Bi3S4Cl (R3m) | r2SCAN meta-GGA | total magnetic moment per atom 0.00 μB per atom
MgGa2Te4 (R-3m, #166) | HSE06+D3 | formation energy from the elements -0.54 eV/atom